First-principles data

compound & space group & case & method & remark & result \\
\hline
amorphous GaZnO_x (Ga/Zn = 1/1) & - & O atom (neighbours Ga at 1.90 Å (which has 4 O), Zn at 1.95 Å (5 O), Zn at 1.96 Å (4 O); 2.51 Å from the defect) at interstitial H (charge -1; as H on metal; nearest metals Zn at 1.6 Å, Ga at 1.8 Å, Zn at 2.4 Å, Ga at 3.0 Å and Zn at 3.1 Å) & r²SCAN ΔSCF & not checked against measurements; a learned potential made the glass; usually not the lowest form at this charge; without the cell's charged background, about 0.2 eV higher per unit of positive charge & core-electron binding energy shift ΔCEBE of O 1s from the O mean in the defect-free film -0.70 eV \\
C at the Σ11 (113)[1-10] symmetric tilt grain boundary of fcc Ag & - & solute coverage of one atom per 0.70 nm² & GGA-PBEsol & the same calculation in r2SCAN missed its lab check & solute trapping energy at the most stable trap site relative to an interstitial site in bulk Ag, negative if trapped -0.40 eV \\
amorphous InGaO_x (In/Ga = 1/2) & - & O atom (bonded to 1 In and 2 Ga; 3.17 Å from the defect) at interstitial H (charge +1; as a hydroxyl; nearest metals Ga at 2.4 Å, Ga at 2.5 Å, In at 3.0 Å, Ga at 3.2 Å and Ga at 3.3 Å) & HSE06 on r²SCAN geometries & such values missed their lab check; a learned potential made the glass; includes a lasting rearrangement of the glass & electric quadrupole coupling constant C_Q of the O-17 nucleus 5.59 MHz \\
activated complex for fluorine diffusion into the (110) face of rhodium & - & F coverage 1.6 × 10¹⁴ cm⁻², lowest-energy adsorption site ↔ lowest-energy subsurface site no deeper than 2.15 Å & rev-vdW-DF2 & the saddle leads to a state with a displaced host atom & signed vertical distance of F above the clean slab's top atoms -0.70 Å; F–Rh nearest-neighbour distance 2.08 Å; q_Bader(F) -0.63 e \\
MoP & P-6m2 & Sc_Mo center, element-rich limits at μ_i = μ_i(pure element) or where a vacancy formation energy reaches zero, other compounds neglected & optB86b-vdW on r²SCAN geometries & not checked against measurements & solution energy of Sc under Mo-rich conditions, relative to bulk Sc -0.70 eV; solution energy of Sc under P-rich conditions, relative to bulk Sc -2.07 eV \\
beta-Ga2O3 & C2/m & Fe on Ga's site next to S on O's site, charge +2, spin 5/2, on the O site with 3 Ga at a mean 1.91 Å and the Ga site with 6 O at a mean 2.00 Å, about C1 symmetry, nucleus: O with 2 Ga at 1.85 to 1.87 Å and 1 Fe at 1.94 Å, 1.94 Å from the atom with the most spin & r²SCAN on HSE06 geometries & - & ¹⁷O NQCC 5.49 MHz; net unpaired spin inside the atomic Voronoi polyhedron 0.141 electrons \\
ZrB2 & P6/mmm & dissolved Be, rich limits set by the pure elements or spontaneous vacancies, ignoring other compounds & optB86b-vdW on r²SCAN geometries & the same calculation in r2SCAN missed its lab check; may not be converged with the cell's size; this route is in doubt & Q (V_Zr mechanism, equilibrium, Zr-rich, from the most stable site) 14.81 eV; equilibrium activation energy Q for diffusion via Zr vacancies in the B-rich limit, measured from its lowest-energy site 6.91 eV \\
4H-SiC & P63mc & Ti_Si–C_Si complex, 4H polytype, charge -1, spin 1/2, on the quasi-cubic site of Si and the quasi-cubic site of Si, about C1 symmetry, nucleus: Si with 4 C at 1.83 to 1.90 Å, 3.16 Å from the atom with the most spin & PBEsol on HSE06 geometries & the isotropic part lacks core polarization & isotropic part of the ²⁹Si hyperfine tensor -44.8 MHz; anisotropic part b of the silicon-29 hyperfine interaction (where A∥ = a + 2b) -2.10 MHz \\
bare Mo(110) & - & N atom (bonded to 2 C and Ta, and to Mo of the surface; one of 2 alike) of intact adsorbed Ta(NtBu)(NEt2)3, coverage 0.65 per nm² & PBEsol ΔSCF on r²SCAN+rVV10 geometries & not checked against measurements & core-level N 1s binding-energy shift (relative to N bonded to 2 C and Ta in gaseous Ta(NtBu)(NEt2)3, after adding the adsorbate-free surface's work function) 0.16 eV \\
rutile GeO2 & - & Au_i center & r²SCAN with HSE06 band edges & a lower state may be missing; a charge may not be stable & q_max (stable charge states) 5 e \\
gas-phase metathesis (C5H5)2WH2 + SiCl4 → (C5H5)2WHCl + SiHCl3 & - & - & r²SCAN-D4//ωB97X-D3(BJ) & not checked against measurements & enthalpy of the singlet transition state relative to the separated reactants at 298 K 144.2 kJ/mol \\
gaseous GaMe(NH3) & - & name: ammine(methyl)gallium & binary-encounter-Bethe (BEB) theory on G0W0 levels//ωB97X-D3(BJ) & not checked against measurements & electron-impact total ionization cross section (TICS) at 8 eV 0.364 Å²; electron-impact total ionization cross section (TICS) at 10 eV 1.06 Å²; electron-impact total ionization cross section (TICS) at 12 eV 1.76 Å²; electron-impact total ionization cross section (TICS) at 15 eV 3.12 Å²; electron-impact total ionization cross section (TICS) at 20 eV 5.36 Å²; electron-impact total ionization cross section (TICS) at 30 eV 8.38 Å² \\
polar orthorhombic (Pca21) HfO2 with V on 12.5% of the cation sites and N on 6.25% of the anion sites & - & stress-free, one quasi-random Hf28V4O60N4 cell, single domain, axis 1 the long one and 3 along the polarization as counted from fluorite & HSE06 & not checked against measurements & piezoelectric tensor element e33 -2.28 C/m²; piezoelectric tensor element e31 -3.45 C/m²; piezoelectric tensor element e32 -1.25 C/m²; piezoelectric tensor element e15 -0.67 C/m²; piezoelectric tensor element e24 0.31 C/m² \\
hexagonal 2H-MoS2 (P63/mmc) with Mo sites 4.17% occupied by Sn (7.7×10²⁰ dopants/cm³) & - & no SOC, bulk layered, periodic neutral dopants at the undoped r2SCAN+rVV10 lattice constants, mm2 site & TASK on r²SCAN+rVV10 geometries & not checked against measurements; another form is close in energy, and other methods may prefer it; its carriers are neither clearly free nor bound & ΔE on doping (lowest sublevel of the split CB edge, majority spin) -0.411 eV; spectral weight of the lowest majority-spin level of the split conduction band minimum 7 %; doping-induced shift of the second-lowest sublevel of the split conduction band edge (majority spin) -0.203 eV; spectral weight of the second-lowest CBM-derived level (majority spin) 12 %; doping-induced shift of the third-lowest level into which the conduction band edge splits, majority spin -0.124 eV; spectral weight of the third-lowest level into which the conduction band edge splits, majority spin 18 % \\
NH4⁺-assisted cleavage by F⁻ of the Si–Ge bond in a SiH(OH)2-GeH3 cluster representing SiGe in water & - & 3 additional explicit water molecules, 1 M preassociated etchant, associative pathway & ωB97M-V/SMD//B3LYP-D4 & this method missed its lab check; ωB97M-V's barriers for Ge and SiGe are far above those from measured etch rates & ΔE‡_elec(gas) contribution to ΔG‡ (25 °C) -51.9 kJ/mol; continuum solvation contribution to ΔG‡ at 25 °C 22.1 kJ/mol; vibrational zero-point term in the activation Gibbs energy at T = 25 °C 8.7 kJ/mol; thermal enthalpy contribution to the Gibbs free energy of activation at 25 °C -0.3 kJ/mol; activation entropy term −TΔS‡ at 25 °C 52.9 kJ/mol \\
RuAl & Pm-3m & kink in the step along [1-11] on the (110) surface, unreconstructed, from the vicinal (10 7 -2) surface with kinks 12.0 Å apart and terraces 8.9 Å wide, the sort of kink that has 0.5 fewer Al atoms than the crystal and its terraces would have, for the Ru atom with 7 neighbours within 3.09 Å & GGA-PBEsol & - & outward displacement from the bulk position normal to the vicinal surface -0.27 Å; mean bond strain with respect to the bulk crystal -4.0 %; centre of the occupied d band (ε_d − E_F) -1.98 eV \\
reaction Ti(N(CH3)2)4(g) + Si2H6(g) → TiSi2(s) + 2 HN(CH3)2(g) + 2 CH3NCH2(g) + 3 H2(g) & - & - & optB88-vdW//rev-vdW-DF2 & this method missed its lab check, putting depositions too far uphill & electronic energy of reaction 2.57 eV; Gibbs free energy of reaction at 200 °C and 1 bar partial pressure of each gas -0.69 eV; Gibbs free energy of reaction at 300 °C and 1 bar partial pressure of each gas -1.31 eV; Gibbs free energy of reaction at 400 °C and 1 bar partial pressure of each gas -1.93 eV \\
2×2 adatom structure of clean Ge(111) & - & reaction GeH3SiH3(g) → GeH2SiH3* + H* (dissociative adsorption; GeH2SiH3 goes to the Ge rest atom and H to the Ge adatom) at an adatom and the nearest rest atom (bare Ge and bare Ge), 1.66 nm² surface cell & transition-state theory on r²SCAN+rVV10 & this method missed its lab check on barriers; a lower path may exist & log10 of the reaction rate per free site in s⁻¹ from the gas at 1 Torr and 300 °C -1.8; log10 of the reaction rate per free site in s⁻¹ from the gas at 1 Torr and 400 °C -1.3; log10 of the reaction rate per free site in s⁻¹ from the gas at 1 Torr and 500 °C -1.0; log₁₀ of the first-order rate constant for reaction from the adsorbed state, in s⁻¹, at 300 °C 5.7; log₁₀ of the first-order rate constant for reaction from the adsorbed state, in s⁻¹, at 400 °C 6.5; log₁₀ of the first-order rate constant for reaction from the adsorbed state, in s⁻¹, at 500 °C 7.1 \\
HfSiO4 & I41/amd & Y_Hf–P_Si complex, charge -1, spin 1/2, about C1 symmetry, nucleus: O with 1 P at 1.58 Å, 1 Hf at 2.24 Å and 1 Y at 2.32 Å, 1.58 Å from the atom with the most spin & HSE06 & this charge is never the stable one & smallest-magnitude principal value of the ¹⁷O hyperfine tensor -4.81 MHz; oxygen-17 hyperfine interaction tensor eigenvalue with the middle absolute value -5.08 MHz; principal component of A(¹⁷O) with the largest absolute value -14.8 MHz; core contribution to the ¹⁷O Fermi contact term 1.98 MHz \\
a free-standing (100) film of 3 cation layers cut from polar orthorhombic (Pca21) ZrO2 & - & polar axis c, bare & HSE06 on r²SCAN+rVV10 geometries & not checked against measurements; it may have no barrier to the lower form; only metastable; the k-mesh can miss a band edge & E_vac − E_CBM(bulk) at the surface with the higher vacuum level 3.14 eV; electron affinity from the bulk CBM at the surface with the lower vacuum level 2.87 eV \\
Ni3Si & Pm-3m & Ag_i center & r²SCAN & not checked against measurements; it pushes an atom of Ni off its site & heat of solution of Ag from bulk silver 5.29 eV \\
CH3CC* → CH2CC* + H* on η2-CuAl(001) (Al/Cu-terminated, axis convention b < c < a) & - & - & r²SCAN+rVV10//rev-vdW-DF2 & not checked against measurements & reaction energy with each species adsorbed separately 0.13 eV \\
TiAl3 & I4/mmm & free-standing (101) slab, 1.83 nm thick,, D0₂₂ structure, 21 atomic layers, Al-terminated on both faces with the cut 0.87 Å above the next Al layer & r²SCAN & - & DOS at E_F 0.365 states/(eV atom) \\
Sn–O bond cleavage in Sn(OH)3-OSn(OH)3 (a cluster model of SnO2) by H3PO4 in aqueous solution & - & 4 extra explicit H2O, [etchant] = 1 M, incoming ligand coordinates to the metal first & PBE0-D3(BJ)/SMD//B3LYP-D4 & this method missed its lab check; no saddle was found, so a constrained structure stands in for it; includes the metal's uptake of water; the metal may hold too few waters; forms with a further bridge, which can be much lower, were left out & ΔG of TS2 vs. separated reactants (Sn–O cleavage, 25 °C) -70.1 kJ/mol \\
gas-phase dissociation Co(C2Me2)(CO)2(NO)⁺ → Co(C2Me2)(CO)(NO)⁺ + CO & - & C2Me2: 2-butyne & ωB97M-V//ωB97X-D3(BJ) & not checked against measurements; far from the other functionals; spin-contaminated & E_diss at 0 K 0.83 eV \\
interstitial O in amorphous InGaZnO4 (cooling rate of 3 × 10¹² K/s) & - & mean of the values at the individual sites & r²SCAN + transition-state theory & a learned potential made the glass; not checked against measurements; it may sooner change its charge at some sites; a lower hop is often missed & log10 of the lowest-barrier hop rate per second, charge -2, spare oxide ion moving on, at 100 °C 2.7; log10 of the lowest-barrier hop rate per second, charge -2, spare oxide ion moving on, at 250 °C 5.5; log10 of the lowest-barrier hop rate per second, charge -2, spare oxide ion moving on, at 400 °C 7.1 \\
sinoite (Si2N2O) & - & Mn_Si center, spin-polarized, total moment 2 μB at charge state +1 and 3 μB at charge state 0 & r²SCAN & such barriers missed their lab check, and real ones can be far lower & non-radiative hole-capture barrier by Marcus theory, starting from charge state 0 0.00 eV \\
BaTiO3-based perovskite alloy with 4 La on the Ba sublattice and 4 Sc on the Ti sublattice per 8 formula units & - & one SQS supercell, zero stress, Cc symmetry, a_pc ≤ b_pc ≤ c_pc & r²SCAN+rVV10 & not checked against measurements; includes local shifts around the defects & average a-axis polar displacement of titanium atoms 0.069 Å; mean polar displacement Δ_Ti along b 0.069 Å; mean polar displacement Δ_Ti along c 0.080 Å \\
hexagonal BN & - & Si_B–C_N complex, at the experimental lattice constants, +1 charge state, spin-1/2, near-Cs symmetry & DD-PBE0 on HSE06 geometries & - & sum of B atomic spin populations 0.08 electrons; sum of C atomic spin populations 0.66 electrons; sum of N atomic spin populations 0.24 electrons; sum of Si atomic spin populations 0.03 electrons \\
Zn–Te oxidation by Br2(aq) in ZnTe modeled as the Zn(OH)(H2O)2-TeH cluster & - & 3 additional explicit water molecules, 1 M etchant, stepwise oxidation & ωB97M-V/C-PCM//B3LYP-D4 & this method missed its lab check; the change with temperature is unreliable; the metal has fewer neighbors than in many solids, so may react far more easily than its film; the metal may hold too few waters; ωB97M-V's barriers on metals are below measured ones & log10(k_Eyring/s⁻¹) per bond at 80 °C with 1 mol/L etchant 10.8 \\
monoclinic HfO2 & P21/c & Ta_Hf–Ba_Hf complex, spin magnetic moments of 1 and 0 μB in charge states 0 and -1, respectively, metastable in charge state -1 & HISS + one-dimensional multiphonon theory with HSE06 coupling & one charge is never the lowest (negative U); the host also self-traps holes; from an extrapolated curve; near or past the s-wave limit, so it only shows fast capture; such values missed their lab check badly, and real capture can be far faster & direct multiphonon hole capture cross-section at 300 K, charge state -1 6.8e-15 cm² \\
atomic H adsorbed on Ru/Si-terminated CsCl-type RuSi(110) precovered with 3.1 PF3 per nm² & - & surface cell area 0.97 nm² & RPBE//rev-vdW-DF2 & the same calculation in rev-vdW-DF2 missed its lab check on clean surfaces & ΔE_f (vs. H2(g)) -0.02 eV; ΔΔE_ads vs. clean surface (positive = weaker binding) 0.07 eV \\